Computed values

transition-state theory on rev-vdW-DF2//r²SCAN+rVV10 gives the reaction ZrCl4 → ZrCl3* + Cl* at a full inhibitor layer of butanethiol (bound by BuSH → C4H9S* + ½ H2; 5.6 per nm²), less one molecule per cell, on clean (100) surface of TiN (cell footprint 1.78 nm², gas pressure set to 10 Pa) (remark: not checked against measurements; an unconfirmed saddle; its electronic state is in doubt; other bonds change too; the inhibitors move aside, over an unknown barrier; the reference layer relaxed to a lower form; with estimated vibrations) a log10 of the net rate per site in s⁻¹ at 150 °C, for this reaction in the absence of competing ones of -14.4, a log10 of the net rate per site in s⁻¹ at 250 °C, for this reaction in the absence of competing ones of -12.0 and a log10 of the net rate per site in s⁻¹ at 350 °C, for this reaction in the absence of competing ones of -11.4. transition-state theory on ωB97M-V//r²SCAN+rVV10 predicts that the reaction [C2F3O2]* + Mo(CO)6 → [C2F3O2]Mo(CO)5* + CO at a full inhibitor layer of CF3COOH (bound by CF3COOH + OH* → C2O2F3* + H2O; 3.6 per nm²), less one molecule per cell, on amorphous Al₂O₃ with 7.2×10¹⁴ OH/cm² (cell footprint 1.11 nm², gas pressure set to 10 Pa) (remark: not checked against measurements; one patch of a glass that a learned potential made; the slab has a lower form; with estimated vibrations) has a log10 of the net rate per site in s⁻¹ at 150 °C, for this reaction in the absence of competing ones of -4.9, a log10 of the net rate per site in s⁻¹ at 250 °C, for this reaction in the absence of competing ones of -3.6 and a log10 of the net rate per site in s⁻¹ at 350 °C, for this reaction in the absence of competing ones of -3.0. transition-state theory on rev-vdW-DF2//r²SCAN+rVV10 predicts that the reaction [C2H2N3]* + HfCp(NMe2)3 → NMe2* + [C2H2N3]Hf(C5H5)(NMe2)2 (HfCp(NMe2)3 = (cyclopentadienyl)tris(dimethylamido)hafnium) at a full inhibitor layer of 1,2,4-triazole (bound by triazole + NH2* → C2H2N3* + NH3; 3.4 per nm²), less one molecule per cell, on amorphous Si₃N₄ with surface densities of 4.3 NH₂ and 4.3 NH per nm² (cell footprint 1.16 nm², gas pressure set to 10 Pa) (remark: not checked against measurements; a lower path may exist; its edge-sharing tetrahedra may be unusually reactive; one patch of a glass that a learned potential made; the slab has a lower form; with estimated vibrations) has a log10 of the net rate per site in s⁻¹ at 150 °C, for this reaction in the absence of competing ones of -22.2, a log10 of the net rate per site in s⁻¹ at 250 °C, for this reaction in the absence of competing ones of -19.0 and a log10 of the net rate per site in s⁻¹ at 350 °C, for this reaction in the absence of competing ones of -16.9. transition-state theory on r²SCAN+rVV10 gives the reaction TiCl4 → TiCl3* + Cl* at a full inhibitor layer of acetylacetone (enol) (bound by Hacac → C5H7O2* + ½ H2; 2.5 per nm²), less one molecule per cell, on bare Ru(0001) (1.57 nm² cell, gas at 10 Pa) (remark: not checked against measurements; from a constrained structure, not a true saddle; other bonds change too; with estimated vibrations) a log10 of the net rate per site in s⁻¹ at 150 °C, for this reaction in the absence of competing ones of 4.3, a log10 of the net rate per site in s⁻¹ at 250 °C, for this reaction in the absence of competing ones of 4.2 and a log10 of the net rate per site in s⁻¹ at 350 °C, for this reaction in the absence of competing ones of 4.1. transition-state theory on optB88-vdW//r²SCAN+rVV10 gives the reaction MoCp2H2 → C10H11Mo* + H* (by C-H scission; MoCp2H2 = bis(cyclopentadienyl)dihydridomolybdenum) on bare (110) face of molybdenum (cell footprint 1.12 nm², gas pressure set to 10 Pa) (remark: r2SCAN+rVV10 missed its lab check on sticking probabilities; assumes that the H is carried off; the adsorbed molecule has a nearly broken bond; with estimated vibrations) a log10 of the net rate per site in s⁻¹ at 150 °C, for this reaction in the absence of competing ones of 4.2, a log10 of the net rate per site in s⁻¹ at 250 °C, for this reaction in the absence of competing ones of 4.2, a log10 of the net rate per site in s⁻¹ at 350 °C, for this reaction in the absence of competing ones of 4.1 and a log10 of the net rate per site in s⁻¹ at 450 °C, for this reaction in the absence of competing ones of 4.1. transition-state theory on optB88-vdW//r²SCAN+rVV10 predicts that the reaction Mo(NtBu)2(NMe2)2 → Mo(NtBu)2(NMe2)* + NMe2* (Mo(NtBu)2(NMe2)2 = bis(tert-butylimido)bis(dimethylamido)molybdenum) at a full inhibitor layer of butylphosphonic acid (bound by BuPO3H2 → PC4H10O3* + ½ H2; 5.4 per nm²) on bare (110) face of tungsten (cell footprint 1.48 nm², gas pressure set to 10 Pa) (remark: not checked against measurements; a surface atom is drawn up, over an unknown barrier; from a constrained structure, not a true saddle; its electronic state is in doubt; the final products' energy is unknown; with estimated vibrations) has a log10 of the net rate per site in s⁻¹ at 150 °C, for this reaction in the absence of competing ones of -125.2, a log10 of the net rate per site in s⁻¹ at 250 °C, for this reaction in the absence of competing ones of -102.5 and a log10 of the net rate per site in s⁻¹ at 350 °C, for this reaction in the absence of competing ones of -87.1. transition-state theory on rev-vdW-DF2//r²SCAN+rVV10 predicts that the reaction O-H* + Ru(PhEt)(Et-chd) → O-Ru(PhEt)(Et-chd·H)* (Ru(PhEt)(Et-chd) = (1-ethyl-1,4-cyclohexadiene)(ethylbenzene)ruthenium) on model SiOCH: methylated a-SiO₂, 2.8 Si-CH₃ nm⁻², 1.4 OH nm⁻² (cell footprint 1.45 nm², gas pressure set to 10 Pa) (remark: this method missed its lab check on sticking probabilities; a lower path may exist; one patch of a glass that a learned potential made; the product can fall back, so it assumes a further step that takes 1 s; the slab may have a lower form; with estimated vibrations) has a log10 of the net rate per site in s⁻¹ at 150 °C, for this reaction in the absence of competing ones of -12.3, a log10 of the net rate per site in s⁻¹ at 250 °C, for this reaction in the absence of competing ones of -13.1, a log10 of the net rate per site in s⁻¹ at 350 °C, for this reaction in the absence of competing ones of -13.5 and a log10 of the net rate per site in s⁻¹ at 450 °C, for this reaction in the absence of competing ones of -13.9. transition-state theory on HSE06-D3(BJ)//r²SCAN+rVV10 predicts that the reaction SnCl4 → SnCl3* + Cl* on Si(100)-(2×1):H with one H per dimer atom (cell footprint 1.18 nm², gas pressure set to 10 Pa) (remark: r2SCAN+rVV10 missed its lab check on sticking probabilities; with estimated vibrations) has a log10 of the net rate per site in s⁻¹ at 150 °C, for this reaction in the absence of competing ones of -15.4, a log10 of the net rate per site in s⁻¹ at 250 °C, for this reaction in the absence of competing ones of -12.4, a log10 of the net rate per site in s⁻¹ at 350 °C, for this reaction in the absence of competing ones of -10.4 and a log10 of the net rate per site in s⁻¹ at 450 °C, for this reaction in the absence of competing ones of -8.8. transition-state theory on rev-vdW-DF2//r²SCAN+rVV10 predicts that the reaction pyridine → C5H5N* (in which its C bonds to the surface's O) on OH-terminated disordered RuO₂ layer on Ru(0001) at 3.8 OH/nm², modelling native ruthenium oxide (cell footprint 1.57 nm², gas pressure set to 10 Pa) (remark: this method missed its lab check on sticking probabilities; a higher saddle may lie on the way; includes a rearrangement of the surface; its electronic state is in doubt; one patch of a glass that a learned potential made; the product can fall back, so it assumes a further step that takes 1 s; with estimated vibrations) has a log10 of the net rate per site in s⁻¹ at 150 °C, for this reaction in the absence of competing ones of -15.5, a log10 of the net rate per site in s⁻¹ at 250 °C, for this reaction in the absence of competing ones of -13.8, a log10 of the net rate per site in s⁻¹ at 350 °C, for this reaction in the absence of competing ones of -13.8 and a log10 of the net rate per site in s⁻¹ at 450 °C, for this reaction in the absence of competing ones of -13.8. transition-state theory on optB88-vdW//r²SCAN+rVV10 gives the reaction [C2H3O2]H* + Hf(NMe2)4 → [C2H3O2]Hf(NMe2)3* + HNMe2 (Hf(NMe2)4 = tetrakis(dimethylamido)hafnium) at a full inhibitor layer of acetic acid (bound by AcOH + OH* → C2H3O2* + H2O; 3.9 per nm²) on amorphous Ta₂O₅ with 4.7×10¹⁴ OH/cm² (cell footprint 1.27 nm², gas pressure set to 10 Pa) (remark: not checked against measurements; an upper limit; one patch of a glass that a learned potential made; the slab has a lower form; with estimated vibrations) a log10 of the net rate per site in s⁻¹ at 150 °C, for this reaction in the absence of competing ones of 4.1, a log10 of the net rate per site in s⁻¹ at 250 °C, for this reaction in the absence of competing ones of 4.1 and a log10 of the net rate per site in s⁻¹ at 350 °C, for this reaction in the absence of competing ones of 4.0. transition-state theory on ωB97M-V//r²SCAN+rVV10 predicts that the reaction O-H* + Hf(MeCp)2Me2 → O-Hf(MeCp)2Me* + CH4 (Hf(MeCp)2Me2 = dimethylbis(methylcyclopentadienyl)hafnium) at a full inhibitor layer of butanethiol (bound by BuSH + OH* → C4H9S* + H2O; 3.3 per nm²), less one molecule per cell, on amorphous HfO₂ with 6.7×10¹⁴ OH/cm² (cell footprint 1.19 nm², gas pressure set to 10 Pa) (remark: not checked against measurements; one patch of a glass that a learned potential made; with estimated vibrations) has a log10 of the net rate per site in s⁻¹ at 150 °C, for this reaction in the absence of competing ones of 3.4, a log10 of the net rate per site in s⁻¹ at 250 °C, for this reaction in the absence of competing ones of 2.3 and a log10 of the net rate per site in s⁻¹ at 350 °C, for this reaction in the absence of competing ones of 1.5. transition-state theory on optB88-vdW//r²SCAN+rVV10 gives the reaction [C4H10O3P]H* + MoO2Cl2 → [C4H10O3P]MoOCl2(OH)* at a full inhibitor layer of butylphosphonic acid (bound by BuPO3H2 + OH* → PC4H10O3* + H2O; 4.5 per nm²), less one molecule per cell, on hydroxylated monoclinic ZrO2(-111), with 4.5 bridging OH per nm² (1.33 nm² cell, gas at 10 Pa) (remark: not checked against measurements; a chelated product may be lower; an unconfirmed saddle; the product can fall back, so it assumes a further step that takes 1 s; the reference layer relaxed to a lower form; with estimated vibrations) a log10 of the net rate per site in s⁻¹ at 250 °C, for this reaction in the absence of competing ones of -12.2, a log10 of the net rate per site in s⁻¹ at 400 °C, for this reaction in the absence of competing ones of -12.8 and a log10 of the net rate per site in s⁻¹ at 550 °C, for this reaction in the absence of competing ones of -13.1. transition-state theory on rev-vdW-DF2//r²SCAN+rVV10 predicts that the reaction OH* + Hacac → acac* + H2O (Hacac = acetylacetone (enol)) on amorphous TiO₂ with 4.1×10¹⁴ OH/cm² (cell footprint 1.46 nm², gas pressure set to 10 Pa) (remark: this method missed its lab check on sticking probabilities; one patch of a glass that a learned potential made; with estimated vibrations) has a log10 of the net rate per site in s⁻¹ at 150 °C, for this reaction in the absence of competing ones of 1.5, a log10 of the net rate per site in s⁻¹ at 250 °C, for this reaction in the absence of competing ones of 1.6, a log10 of the net rate per site in s⁻¹ at 350 °C, for this reaction in the absence of competing ones of 1.6 and a log10 of the net rate per site in s⁻¹ at 450 °C, for this reaction in the absence of competing ones of 1.6. transition-state theory on HSE06-D3(BJ)//r²SCAN+rVV10 gives the reaction O-[C3H9Si]* + HfCl4 → O-HfCl3* + [C3H9Si]Cl at a full inhibitor layer of (dimethylamino)trimethylsilane (bound by SiMe3(NMe2) + H* → SiC3H9* + C2H7N; 2.7 per nm²), less one molecule per cell, on Mo native oxide, modeled as a-MoO₃ with 4.1 OH/nm² (cell footprint 1.46 nm², gas pressure set to 10 Pa) (remark: not checked against measurements; one patch of a glass that a learned potential made; with estimated vibrations) a log10 of the net rate per site in s⁻¹ at 150 °C, for this reaction in the absence of competing ones of -8.2, a log10 of the net rate per site in s⁻¹ at 250 °C, for this reaction in the absence of competing ones of -6.5 and a log10 of the net rate per site in s⁻¹ at 350 °C, for this reaction in the absence of competing ones of -5.5. transition-state theory on rev-vdW-DF2//r²SCAN+rVV10 gives the reaction O-H* + HfCl4 → O-HfCl3* + HCl at a full inhibitor layer of aniline (bound by aniline + OH* → C6H6N* + H2O; 3.6 per nm²), less one molecule per cell, on (0001) surface of wurtzite CoO bearing 5.7 bridging OH groups per square nanometre, representing cobalt native oxide (cell footprint 1.40 nm², gas pressure set to 10 Pa) (remark: not checked against measurements; from a constrained structure, not a true saddle; the true top may be higher; this method nearly closes the oxide's gap; with estimated vibrations) a log10 of the net rate per site in s⁻¹ at 150 °C, for this reaction in the absence of competing ones of 2.8, a log10 of the net rate per site in s⁻¹ at 250 °C, for this reaction in the absence of competing ones of 4.0 and a log10 of the net rate per site in s⁻¹ at 350 °C, for this reaction in the absence of competing ones of 4.1. transition-state theory on rev-vdW-DF2//r²SCAN+rVV10 gives the reaction RuCp2 → Ru(C5H5)* + C5H5* (RuCp2 = bis(cyclopentadienyl)ruthenium) on clean (110) surface of NiAl (cell footprint 0.92 nm², gas pressure set to 10 Pa) (remark: this method missed its lab check on sticking probabilities; a higher saddle may lie on the way; a lower path may exist; other bonds change too; the product can fall back, so it assumes a further step that takes 1 s; the saddle covers only part of the step; with estimated vibrations) a log10 of the net rate per site in s⁻¹ at 150 °C, for this reaction in the absence of competing ones of -11.5, a log10 of the net rate per site in s⁻¹ at 250 °C, for this reaction in the absence of competing ones of -9.2, a log10 of the net rate per site in s⁻¹ at 350 °C, for this reaction in the absence of competing ones of -8.3 and a log10 of the net rate per site in s⁻¹ at 450 °C, for this reaction in the absence of competing ones of -8.8.